| formula | space group | case | method | remark | result |
|---|---|---|---|---|---|
| YbNi4P2 (001) surface | P4_2/mnm | t_film = 3.5 Å | PBEsol | - | work function 4.06 eV |
| double perovskite Cs2NaSbCl6 | Fm-3m | neutral Na self-interstitial (Na(i)), 30 atoms per supercell, pure elements as reference | r²SCAN+D4 | doubtful: it includes the strain energy of another functional's geometry | formation energy -0.22 eV |
| NbAu4Ag | P4/mmm | neutral Ag vacancy, 24-atom cell | optB88-vdW | - | density of states within about 0.4 eV of the Fermi level 0.504 states/eV per atom |
| zircon-type YVO4 | - | Ga-on-vanadium substitution (Ga(V)), 1/8 substitution | r²SCAN+rVV10 | - | substitution energy 7.94 eV |
| TaW5Mo2 | Pbam | neutral vacant Ta site (Va(Ta)), 32 atoms per supercell, pure elements as reference | PBEsol | doubtful | formation energy 4.54 eV |
| PtAu4Ag4 | I4/mmm | (001) surface, 4.1 Å film | r2SCAN | - | surface energy 1.13 J/m² |
| Sr2SnO2S2 | C2/m | Br-on-S substitution (Br(S)), 1/8 substitution | LDA | doubtful: it includes the strain energy of another functional's geometry | substitution energy 0.50 eV |
| PoO2 | Fm-3m | Sb-on-Po substitution (Sb(Po)), 1/16 substitution | HSE06 | - | theoretical gap between filled and empty levels 1.036 eV; net spin moment of the cell 1 μB; largest spin moment on one atom 0.251 μB |
| ordered PdIn0.5Al0.5 (110) surface | P4/mmm | t_film = 13.0 Å | HSE06 | doubtful | density of states within about 0.2 eV of the Fermi level 0.285 states/eV per atom |
| Y2Sc3GaN6 | C2/m | - | PET-MAD-S 1.6 (machine-learned potential) | - | formation energy -1.72 eV per atom |
| Sn2GeTe4 | P-1 | Al-on-Sn substitution (Al(Sn)), 1/10 substitution | HSE06 | - | density of states within about 0.4 eV of the Fermi level 0.297 states/eV per atom |
| Pd7InSb2 | I4/mmm | neutral vacant Pd site (Va(Pd)) (8-fold site), 30 atoms per supercell, pure elements as reference | r2SCAN | - | formation energy 1.02 eV |